{"formula": "Ca2PI", "sg": "R-3m", "xc": "evGW0 from PBE", "minimum direct band gap (evGW0) [eV]": 3.46}